First-principles data

[r²SCAN+rVV10] Al(111) with 5.4×10¹⁴ Cl/cm² on its terrace, etch step *AlCl2 + *Cl → AlCl3(g) (the Al is an adatom, and takes Cl from the terrace), 1.10 nm² surface cell: interatomic Al-Cl distance in the activated complex (bond made by the reaction) = 2.85 angstrom, r(Al-Cl) at the TS, bond broken = 2.27 angstrom, lower bound for the TS imaginary mode (magnitude) = 100 cm⁻¹